First-principles data

Compound & Case & Theory & Remark & Mean cation Bader charge in cation plane 7 [e] & Mean cation Bader charge in cation plane 8 [e] \\
\hline
w-AlN(0001) capacitor (Pt(111) electrodes, shorted, V = 0) & 8 cation planes thick, fcc Pt strained to fit the film, abrupt single-domain model, with 1 N added for each outermost cation at its top interface, polarized away from the top interface, planes counted from the interface that the polarization points away from & r²SCAN+rVV10 & not checked against measurements; an electrode reconstructed & 2.40 & 2.35 \\